Simulation summary

r²SCANh gives SrScAgTe2Se (Cmc21) (remark: doubtful: it includes the strain energy of another functional's geometry) a mixing enthalpy with respect to Cmcm SrScAgTe3 and Cmcm SrScAgSe3 of 15.46 meV atom⁻¹.